Calculated properties

When single Ga atom on free-standing monolayer 1H-MoS₂ with one S of the top layer substituted by O is calculated with RPBE on r²SCAN+rVV10 geometries (remark: the same calculation in r2SCAN+rVV10 missed its lab check), the binding energy (at its deepest site, against the free atom, positive if bound) is 1.04 eV, the energy relative to the free atom (at the transition state for passing through) is 4.28 eV, the energy relative to an adatom on the pristine sheet (at its deepest site) is -0.28 eV and the energy relative to an adatom on the pristine sheet (at the transition state for passing through) is 5.03 eV.
We ran HSE06 on t-phase ZrO₂ (space group P42/nmc) with 6.25 cation% Ca and 6.25 cation% W (stress-free, Zr₂₈Ca₂W₂O₆₄ SQS supercell, one configuration) (remark: not checked against measurements; the tetragonal cell is distorted, and is tetragonal only on average) and found that its mean optical permittivity is 4.66.
When ligand exchange between [VF₅(OH)]⁻ and HF yielding [VF₆]⁻ and H₂O in aqueous solution is calculated with LC-ωPBE-D3(BJ)/SMD//B3LYP-D4 with no outer waters (remark: not checked against measurements, and ωB97M-V/SMD's mean absolute error on binding constants is 8.1 log units), the log10 of the equilibrium constant at 25 °C is 4.7.
When the gas-phase dissociative electron attachment e⁻ + GeH2(OMe)2 → GeH(OMe)2⁻ + H is calculated with B2GP-PLYP-D3(BJ)//ωB97X-D3(BJ) (remark: not checked against measurements), the thermochemical threshold energy at 0 K is 1.41 eV.
When a C atom (in C11H24HfN3, which has no bond to the surface; bonded to 3 H and N; 3.9 Å above the adsorbate-free surface's top heavy atom) of reacted HfCp(NMe2)3 (turned into C11H24HfN3 (with H from the slab, with no bond to the surface)) on Ru(0001), with a full layer of H in fcc hollows (coverage 0.99 per nm²) is calculated with RPBE ΔSCF on r²SCAN+rVV10 geometries (remark: its lab check passed, but had no case like this; other products may be lower; the hole is probably overscreened in this small cell; a charge-transfer final state, so the main line may lie higher), the core-level C 1s binding energy (from the Fermi level, calibrated to one measured line) is 286.38 eV.
We ran r²SCAN+rVV10 on the band of the Si-Si stretch of Si bonded to three C and Si (mixed with the motion of the slab's own bonds; one mode per cell) at the reacting site after the step Si-H* + SiMe3(NMe2) → Si-SiMe3* + HNMe2 on 2×1-reconstructed (100) face of silicon with one hydrogen atom chemisorbed on every dimer atom (supercell cross-section 1.2 nm²) (remark: the product may have lower forms) and found that its mean length of the stretching bonds is 2.374 Å and its Cartesian force constant between the bond's two atoms (along the bond) is 7.8 eV/Å².
When a short-circuited metal-insulator-metal stack (metal: Al(111), insulator: wurtzite ZnO(0001)) (8 cation planes thick, fcc Al strained to fit the film, single domain, planes counted from the interface that the polarization points away from) is calculated with r²SCAN+rVV10 (remark: not checked against measurements; an electrode reconstructed; an interface reacted), the mean cation Bader charge in cation plane 1 is -0.07 e, the mean cation Bader charge in cation plane 2 is 1.26 e, the mean cation Bader charge in cation plane 3 is 1.26 e, the mean cation Bader charge in cation plane 4 is 1.26 e, the mean cation Bader charge in cation plane 5 is 1.26 e and the mean cation Bader charge in cation plane 6 is 1.26 e.
We ran PBEsol on the band of the antisymmetric Hf-O stretch of OH bonded to two Hf (mixed with the skeletal bend at Hf bonded to N and six O; 4 modes per cell) on aminated monoclinic HfO2(001), with 3.8 bridging NH2 and 3.8 bridging OH per nm² (1.1 nm² cell) (remark: not checked against measurements; less sure, as it couples to atoms that were held) and found that its infrared intensity (per cell, field normal to the surface) is 4.8 km/mol.
We ran r²SCAN+rVV10//rev-vdW-DF2 on the reaction cyclo[C(CH3)(O)CHCHCHCH]* → CH3C(O)CHCHCHCH* on Ir(211) (remark: the same calculation in rev-vdW-DF2 missed its lab check) and found that its activation barrier from the adsorbed reactant is 1.14 eV.
We ran PBEsol on rescaled r²SCAN geometries on mode I cleavage on (100) in Al₃Sc (space group Pm3̄m) (L12 structure, cut between atomic planes 2.04 Å apart, with Al and Sc outermost on one side and Al on the other) (remark: not checked against measurements) and found that its relaxed work of separation (both faces together, in the 1×1 cell) is 2.98 J/m², its rigid work of separation (both faces together, unrelaxed) is 3.00 J/m² and its peak traction (in rigid separation, estimated at r2SCAN's peak opening) is 20.8 GPa.
We ran r²SCAN-D4//ωB97X-D3(BJ) on S⁻ formation from gas-phase TiS by electron attachment with loss of atomic Ti (remark: not checked against measurements; a ground state's spin is unsure) and found that its thermochemical threshold energy at 0 K is 3.41 eV.
When CH₂C(O)O(ads) → CH₂CO(ads) + O(ads) on the Pt(111) surface is calculated with harmonic transition-state theory on RPBE//rev-vdW-DF2, the log10 of the forward rate constant in s⁻¹ (200 °C) is 3.6, the log10 of the forward rate constant in s⁻¹ (300 °C) is 5.3, the log10 of the forward rate constant in s⁻¹ (400 °C) is 6.5 and the log10 of the backward rate constant in s⁻¹ (300 °C, per site at unit coverages) is 4.1.
When Cu-vacancy-assisted migration of Cu-site Zn in Cu (space group Fm3̄m) (path: the lowest for long-range travel) is calculated with RPBE (remark: a rival form or path lies close; the same calculation in PBEsol missed its lab check), the migration volume (positive if pressure raises the barrier) is 1.9 Å³, the slope of the migration barrier with tensile biaxial strain in the (111) plane (minimum over orientations) is -22 meV/%, the slope of the migration barrier with tensile biaxial strain in the (111) plane (maximum over orientations) is -17 meV/%, the slope of the migration barrier with tensile strain under uniaxial stress along [100] (minimum over orientations) is -53 meV/% and the slope of the migration barrier with tensile strain under uniaxial stress along [100] (maximum over orientations) is 24 meV/%.
When a pair made of C on the O site and Ga on the Si site in α-quartz SiO₂ (charge state -1, total spin 1, approximate point group C1) is calculated with PBEsol on HSE06 geometries (remark: such values missed their lab check; not corrected for spin contamination), the zero-field splitting D (spin-spin part only) is 21137 MHz and the size of the zero-field splitting E (spin-spin part only) is 268 MHz.
When single Zr atom on free-standing monolayer 1H-MoS₂ with one S of the top layer substituted by O is calculated with r²SCAN+rVV10 (remark: not checked against measurements; from below, a trap on the path costs more to leave; assumes that the spin changes freely), the barrier to pass through the sheet from where it lands (from above) is 3.10 eV and the barrier to pass through the sheet from where it lands (from below) is 1.83 eV.
We ran PBEsol on r²SCAN+rVV10 geometries on perovskite (CaTiO₃)_8 containing 1 substitutional Zr at Ti positions (stress-free, space group P1, pseudocubic axes a ≤ b ≤ c) (remark: not checked against measurements) and found that its mean Born effective charge of Ca along a is 2.41 e, its mean Born effective charge of Ca along b is 2.46 e, its mean Born effective charge of Ca along c is 2.45 e, its mean Born effective charge of Ti along a is 6.68 e, its mean Born effective charge of Ti along b is 6.64 e and its mean Born effective charge of Ti along c is 6.52 e.
When the reaction O-H* + Ru(EtCp)2 → O-Ru(EtCp)* + EtCpH (Ru(EtCp)2 = bis(ethylcyclopentadienyl)ruthenium) at a full inhibitor layer of 3-hexyne (bound by hexyne + H* → C6H11*; 3.0 per nm²) on hydroxylated monoclinic ZrO₂ (1̄11) surface with a bridging OH density of 4.5 nm⁻² (1.33 nm² surface unit cell, gas-phase pressure of 10 Pa) is calculated with transition-state theory on rev-vdW-DF2//r²SCAN+rVV10 (remark: not checked against measurements; from a constrained structure, not a true saddle; with estimated vibrations), the Arrhenius activation energy of the reaction from the adsorbed state (250 °C) is 5.57 eV, the log10 of the rate constant of the reaction from the adsorbed state in s⁻¹ (250 °C) is -41.1 and the log10 of the reaction probability per collision (250 °C) is -54.3.
We ran r2SCAN on B trapped at a vacancy of Ni in NiSi (space group Pnma) (B next to 4 Si and 1 Ni) (remark: not checked against measurements) and found that its binding energy of interstitial B to the vacancy (positive if they attract, without zero-point energy) is 1.19 eV and its binding energy of interstitial B to the vacancy (positive if they attract, with zero-point energy) is 1.18 eV.
We ran CCSD(T)//PBE0-D3(BJ) on the gas-phase reaction SeHPh → Se + C6H6 (remark: not checked against measurements) and found that its reaction enthalpy at 298 K is 153.1 kJ/mol.
When initially bare GaN(10-10), after adsorbing 18.3 F per nm² (0.99 nm² cell) is calculated with HSE06//r²SCAN+rVV10 (remark: a rebuilt layer, which a real surface needn't reach), the shift of the vacuum level from the unmodified surface (against the potential deep in the slab) is 2.92 eV.
When O on the N site in YAl₃N₄ (space group Cm) (ordered alloy, lattice site 2a, coordination shell Al ×2, Y ×2 at avg. 1.99 Å, μ_i = μ_i(pure element)) is calculated with rev-vdW-DF2 with HSE06 band edges (remark: a lower state may be missing; not checked against measurements), the formation energy with Fermi level in mid gap is -3.57 eV and the most stable charge with Fermi level in mid gap is 1 e.
When one HCl molecule in Si₃₀C₁₀O₅₅H₃₀ model of organosilicate glass (SiCOH) with a methyl-to-silicon ratio of 1:3 is calculated with PBE0-D3(BJ) on r²SCAN+rVV10 geometries (remark: not checked against measurements; the glass is a bond-switching model), the solution energy at the lowest site (from the free gas, negative if bound, median over 5 cells) is -0.44 eV.
When interstitial H in amorphous In-Zn-O with an In/Zn atomic ratio of 2/1 is calculated with DD-PBE0 + transition-state theory with r²SCAN prefactors (remark: a learned potential made the glass; the activation energy is too high, to judge by measurements), the standard deviation over samples of the activation energy of the defect's diffusivity (charge +1, 100 to 400 °C) is 0.20 eV.
When the reaction N-AlMe2* + NH3 + NH3 → N-AlMe(NH2)* + CH4 + NH3 (co-reactant's ligand exchange; following N-H* + AlMe3 → N-AlMe2* + CH4; the grafted Al is bonded to one N and one NH2 of the surface) on AlN(10-10), with one NH2 on each top Al and one H on each top N (0.93 nm² cell) is calculated with r²SCAN+rVV10 (remark: this method missed its lab check on barriers; a higher saddle may lie on the way), the activation barrier (from the adsorbed state) is 1.98 eV, the transition-state energy (relative to the separated reactants) is 1.18 eV and the reverse barrier (from the adsorbed products) is 2.53 eV.
We ran optB88-vdW//r²SCAN+rVV10 on the reaction Ru(EtCp)(dmpd) → Ru(EtCp)* + dmpd* (Ru(EtCp)(dmpd) = (2,4-dimethylpentadienyl)(ethylcyclopentadienyl)ruthenium) at a full inhibitor layer of aniline (bound by aniline → C6H6N* + ½ H2; 4.5 per nm²) on bare TiN(100) surface (simulation cell cross-section 1.78 nm²) (remark: not checked against measurements; a surface atom is drawn up, over an unknown barrier; from a constrained structure, not a true saddle; its electronic state is in doubt) and found that its transition-state energy (relative to the separated reactants) is 5.72 eV, its activation barrier (from the adsorbed state) is 6.41 eV and its shift of the transition-state energy by the inhibitor (inhibited less uninhibited surface, each at its best site) is 5.73 eV.
We ran r²SCAN+rVV10 on wurtzite Zn0.67Mg0.33O with Ce on 2.08% of the cation sites and compensating vacancies on 2.08% of the cation sites (stress-free, one quasi-random Zn30Mg16CeO48 cell) (remark: not checked against measurements) and found that its lattice constant a is 3.235 Å and its lattice constant c is 5.184 Å.
We ran ωB97M-V/SMD//B3LYP-D4 on the aqueous reaction with reactants Si(OH)₃(CH₃) and HF and products SiF(OH)₂(CH₃) and H₂O (in pure water, 1 M undissociated molecules, continuum solvation only) (remark: checked against only a few measurements; the continuum hydrates HF too weakly) and found that its Gibbs energy of reaction at 25 °C is -39.5 kJ/mol and its electronic energy of reaction is -47.2 kJ/mol.
We ran r²SCAN ΔSCF on r²SCAN+rVV10 geometries on a surface Si atom (bonded to 3 Co, and to N of the adsorbate; 0.2 Å above the adsorbate-free surface's top heavy atom) beside intact adsorbed Co(CO)3(NO) on adsorbate-free (111) surface of CoSi₂ with Si/Co/Si as its top three atomic layers (adsorbed at a surface density of 0.91 × 10¹⁴ per cm²) (remark: its lab check passed, but had no case like this; at best metastable, as a reacted form is lower) and found that its core-level Si 2p3/2 binding energy (from the Fermi level, calibrated to one measured line) is 99.31 eV, its core-level Si 2p3/2 binding-energy shift (relative to the substrate's own line) is -0.08 eV, its initial-state part of the Si 2p3/2 shift (relative to the substrate's own line) is 0.02 eV and its final-state (screening) part of the Si 2p3/2 shift (relative to the substrate's own line) is -0.10 eV.
When the gas-phase ligand exchange Ir(MeCp)(cod) + AlH3 → IrH(cod) + AlH2(MeCp) (cod: 1,5-cyclooctadiene) is calculated with PBE0-D3(BJ)//ωB97X-D3(BJ) (remark: not checked against measurements; one step's saddle wasn't found in DFT), the transition-state enthalpy at 298 K (relative to the separated reactants, singlet path, step 1 of 2) is 16.6 kJ/mol.
When the reaction Rh(acac)(CO)2* + O* → Rh(CO)2* + CH3C(O)2CHC(CH3)O* on Rh(211) (acac: acetylacetonate) is calculated with optB88-vdW//rev-vdW-DF2 (remark: this method puts whole depositions too far uphill), the reaction energy (each species adsorbed separately) is 0.67 eV.
We ran r²SCAN+rVV10//rev-vdW-DF2 on TaF₅(a) + H(a) → TaF₄(a) + HF(a) on TaSi₂(101̄2) (Si-terminated) (remark: this method puts whole depositions too far uphill) and found that its reaction energy (each species adsorbed separately) is 1.11 eV.
We ran r2SCAN on an O atom (bonded to 3 In; to 3 In and 1 Zn without the defect; 3.50 Å from the defect) at interstitial H (charge -1; as a hydroxyl; nearest metals In at 2.3 Å, Zn at 2.4 Å, In at 2.6 Å, In at 2.7 Å and In at 3.4 Å) in amorphous In-Ga-Zn-O (In:Ga:Zn = 4:1:1) (remark: not checked against measurements; a learned potential made the glass; it may ionize in a larger cell; metals trap two of the electrons, and in HSE06 such forms are almost never as stable as charge +1; includes a lasting rearrangement of the glass; without the cell's charged background, about 0.2 eV higher per unit of positive charge; with the core hole its sign may differ) and found that its initial-state O 1s binding-energy shift (relative to its element's mean in the defect-free film) is -0.43 eV and its initial-state O 1s binding-energy shift (relative to the same atom without the defect) is -0.25 eV.